Q: What does PBEsol give for hexagonal BiF$_{3}$ [P6$_{3}$/mmc, no. 194]?
A: The ΔH$_{f}$ is -2.39 eV atom⁻¹.
In the lab, BiF3 (phase not stated) shows a formation enthalpy of -900 kJ/mol, or -2.33 eV/atom (298 K).

Task: estimate the r2SCAN result for cubic Be$_{15}$Cu$_{8}$Hf$_{6}$ [Fm$\bar{3}$m, no. 225].
Answer: ΔH$_{f}$ -0.28 eV atom⁻¹

Task: estimate the r²SCAN+rVV10 result for orthorhombic NiK$_{2}$As$_{2}$ [Cmcm, no. 63].
Answer: ΔH$_{f}$ -0.53 eV atom⁻¹

Q: What does rev-vdW-DF2 give for hexagonal WB$_{2}$Se$_{2}$S$_{2}$ [P$\bar{6}$m2, no. 187]?
A: The ΔH$_{f}$ is -0.44 eV atom⁻¹.

Q: What does PBE give for orthorhombic ZnCuTa [Imma, no. 74]?
A: The ΔH$_{f}$ is 0.00 eV atom⁻¹.

Q: What does r²SCAN+rVV10 give for tetragonal HgLi$_{2}$O$_{2}$ [I4/mmm, no. 139]?
A: The ΔH$_{f}$ is -1.39 eV atom⁻¹.

Task: estimate the r²SCAN+rVV10 result for YNiSi3 [Cmmm].
Answer: ΔH$_{f}$ -0.73 eV atom⁻¹

Q: What does r²SCAN+rVV10 give for monoclinic SnSrP$_{2}$S$_{6}$ [P2$_{1}$, no. 4]?
A: The ΔH$_{f}$ is -0.88 eV atom⁻¹.

Q: What does r2SCAN give for CsRbPdC2 [P3m1]?
A: The ΔH$_{f}$ is -0.04 eV atom⁻¹.

Q: What does PBEsol give for tetragonal IrSrGe$_{3}$ [I4mm, no. 107]?
A: The ΔH$_{f}$ is -0.58 eV atom⁻¹.

Task: estimate the r²SCAN+rVV10 result for InS [P4122].
Answer: ΔH$_{f}$ -0.69 eV atom⁻¹
When InS (Pnnm) is measured, the formation enthalpy is -33 kcal/mol (298 K).

Q: What does r2SCAN give for tetragonal Bi$_{2}$Rh$_{6}$Cs$_{3}$As$_{4}$ [I4mm, no. 107]?
A: The ΔH$_{f}$ is -0.60 eV atom⁻¹.

Q: What does r²SCAN+rVV10 give for ThAs2 [P4/nmm]?
A: The ΔH$_{f}$ is -1.22 eV atom⁻¹.

Task: estimate the r2SCAN result for tetragonal Pd$_{4}$Na$_{3}$P [P4/mmm, no. 123].
Answer: ΔH$_{f}$ -0.18 eV atom⁻¹

Task: estimate the r²SCAN+U result for Li2CoO2F [P-3m1].
Answer: ΔH$_{f}$ -2.19 eV atom⁻¹

Task: estimate the PBEsol result for hexagonal In$_{6}$Zn$_{3}$Ni$_{2}$Ba [P6/mmm, no. 191].
Answer: ΔH$_{f}$ -0.28 eV atom⁻¹